amorphous In-Zn-O with In:Zn = 1:3, O atom (bonded to 3 In; 3.86 Å from the defect) at interstitial H (charge +1; as a hydroxyl; nearest metals Zn at 2.4 Å, Zn at 2.5 Å, Zn at 2.7 Å, In at 2.8 Å and Zn at 3.0 Å) by HSE06 on r2SCAN geometries (remark: such values missed their lab check; a learned potential made the glass) => ¹⁷O QCC (C_Q) 4.76 MHz
short-circuited Ta(110)/Hf0.5Zr0.5O2(001)/Ta(110) capacitor with a polar Pca2_1 film, 8 cation planes thick, ordered alloy, bcc Ta strained to fit the film, abrupt single-domain model, polarization counted from cubic fluorite, polarized from bottom to top, with one O moved from the film's outermost layer into the electrode at the bottom interface, one per 79 Å², neutral cell by PBEsol on r2SCAN+rVV10 geometries (remark: the same calculation in r2SCAN+rVV10 missed its lab check) => O transfer energy from the film into the electrode 0.89 eV